1. (11-20) hexagonal La2O3 surface (P-3m1, No. 164), 7.8 Å slab: DFT-PBEsol specific surface energy 1.07 J m-2
2. (100) AgKS4Sb2 surface (C2, No. 5), 6.8 Å slab: PET-OMAD-S (machine-learned potential) specific surface energy 0.10 J m-2
3. (10-10) wurtzite InN surface, 9.2 Å slab: DFT-PBEsol specific surface energy 1.34 J m-2
4. (10-10) wurtzite InP surface (P63mc, No. 186), 10.7 Å slab: DFT (LDA) specific surface energy 0.69 J m-2; vs measured: InP (F-43m): surface energy = 0.86 J/m² ((110) face, fracture surface energy)
5. (100) GeLi2PbS4 surface (I-42m, No. 121), 16.2 Å slab: PET-OMat-S (machine-learned potential) specific surface energy 0.34 J m-2
6. (10-10) PbS surface (P63mc, No. 186), 14.2 Å slab: PET-OMAD-S (machine-learned potential) (remark: doubtful) specific surface energy 0.34 J m-2
7. Al5P2As3 (I-4m2), (100) surface, 7.9 Å film: r2SCAN+rVV10 (remark: doubtful: it includes the strain energy of another functional's geometry) specific surface energy 1.04 J m-2
8. (110) B2 AgSc surface (Pm-3m, No. 221), 9.7 Å slab: DFT-PBE specific surface energy 1.12 J m-2
9. (010) Al4NbTi surface (Amm2, No. 38), 3.9 Å slab: DFT-PBE specific surface energy 1.92 J m-2
10. KHg2 (Imma), (100) surface, 10.2 Å film: DFT-r2SCAN specific surface energy 0.31 J m-2
11. CdZn4Te5 (I-4m2), (100) surface, 6.6 Å film: DFT-PBE specific surface energy 0.25 J m-2
12. Mo (Im-3m), (001) surface, 7.8 Å film: SevenNet-l3i5 (machine-learned potential) specific surface energy 3.52 J m-2; vs measured: Mo (Im-3m): mean surface energy = 2.6 J/m²